* Ti2Fe3Ge (space group P6_3/mmc, no. 194): r2SCAN magnetic moment per atom 0.69 Bohr magnetons per atom
* NaZn2F6 (space group P-31m, no. 162): r2SCAN (remark: the magnetic order is undecided) magnetic moment per atom 0.11 Bohr magnetons per atom
* NaGdPd6O8 (space group Pm-3): r2SCAN (remark: the magnetic order is undecided) magnetic moment per atom 0.44 Bohr magnetons per atom
* Na2MnSe2 (space group Ibam, no. 72): r2SCAN magnetic moment per atom 0.00 Bohr magnetons per atom
* BaSr2O3 (space group P-3m1, no. 164): r²SCAN+rVV10 magnetic moment per atom 0.00 Bohr magnetons per atom
* SrBe2P2 (space group I4/mmm): HSE06 magnetic moment per atom 0.00 Bohr magnetons per atom
* PrSbO4 (space group P2_1/c, no. 14): r2SCAN (remark: 4f moments left out) magnetic moment per atom 0.00 Bohr magnetons per atom
* Zr5In3 (space group P6_3/mcm, no. 193): r2SCAN magnetic moment per atom 0.00 Bohr magnetons per atom
* BaSnO2 (space group Pmmn): r²SCAN+rVV10 magnetic moment per atom 0.00 Bohr magnetons per atom
* YNbN2 (space group P6_3/mmc, no. 194): HSE06 magnetic moment per atom 0.00 Bohr magnetons per atom
* PtGaSn (space group F-43m): r²SCAN+rVV10 magnetic moment per atom 0.00 Bohr magnetons per atom
* FeAl31Bi16Sb16 (space group C2, no. 5): r²SCAN+rVV10 magnetic moment per atom 0.00 Bohr magnetons per atom
* Ba(BrO3)2 (space group C2/c, no. 15): HSE06 magnetic moment per atom 0.00 Bohr magnetons per atom
* ordered Ag2Te0.5Se2.5 (space group I4/m, no. 87): r2SCAN magnetic moment per atom 0.00 Bohr magnetons per atom
* Tb(SO3)F (space group P2_1/m, no. 11): r2SCAN (remark: 4f moments left out) magnetic moment per atom 0.00 Bohr magnetons per atom
* Ti5MoN6 (space group C2/m): PBEsol magnetic moment per atom 0.00 Bohr magnetons per atom